First-principles data

| Crystal | Space group | Case | Functional | Remark | Result | experiment |
|---|---|---|---|---|---|---|
| ScIr2NiB | P4/mmm | - | vdW-DF3-opt2 | - | average volume per atom 13 Å³ per atom | - |
| RuAg | Pmma | - | r2SCAN+rVV10 | - | DOS near EF (about ±0.2 eV) 0.953 states/eV per atom; avg. Fermi velocity vF 3.173 10⁵ m/s | - |
| BaSrTiSe4 | P21/m | - | r2SCAN | - | maximum phonon frequency at Γ (simulation cell) 374.1 cm-1 | - |
| CaHgO2 | P63/mmc | - | DD-RSH-CAM+SOC | - | calculated electronic band gap 5.1 eV | - |
| AlB2N2P | I-4m2 | ε = +3% along [001], all other strain components zero | PBEsol | - | calculated electronic band gap 0.9 eV | - |
| ZnHOF | Cm | - | AFQMC | - | E_coh 3.687 eV atom⁻¹ | - |
| Ta4ZnPd5 | Cmmm | - | PET-OMat-S (machine-learned potential) | - | average volume per atom 16 Å³ per atom | - |
| ordered Cd0.2Zn0.8S0.4Se0.6 | R3m | - | MACE-MPA-0+D3(BJ) (machine-learned potential) | without LO-TO splitting | highest Γ-point phonon frequency 330 cm-1 | - |
| BaSr2Mg6N6 | P-31m | - | PET-OMat-S+D3(BJ) (machine-learned potential) | - | average volume per atom 15 Å³ per atom | - |
| ordered Cd0.5Mg0.5S0.5Se0.5 | P-4m2 | - | CAM-B3LYP | - | calculated Eg (direct) 5.391 eV | - |
| ordered PbSnS1.5Te0.5 | Cm | - | r2SCAN+rVV10 | - | E_form -0.5 eV atom⁻¹ | - |
| high-temperature hexagonal BaAl2O4 | - | [1-100]–[0001] shear strain: +1.8% | r2SCAN+D3(BJ)-ATM | - | lowest optical phonon frequency at Γ (imaginary shown as negative) 61.33 cm-1; ε∞ (isotropic average) 2.861; zero-frequency electronic refractive index (directional average) 1.692 | unstrained BaAl2O4 (P63): refractive index 1.683 (at 589 nm) |
| In6AsSb5 | Pmm2 | - | PET-MAD-S 1.6 (machine-learned potential) | - | lowest optical phonon frequency at Γ (imaginary shown as negative) 33.02 cm-1; direction-averaged lattice contribution to the thermal conductivity at 300 K 9.880 W/m-K; directionally averaged lattice thermal conductivity at 300 K without isotope scattering 9.914 W/m-K | - |
| TaNb3B2C2 | Cm | - | N12 | - | average volume per atom 11 Å³ per atom | - |
| Sn6GeSi3 | R3m | - | GFN1-xTB (tight binding) | - | lowest optical phonon frequency at Γ (imaginary shown as negative) 19.59 cm-1 | - |
| CaClI | C2/m | at 0.5 GPa | rVV10 | - | average volume per atom 33 Å³ per atom | - |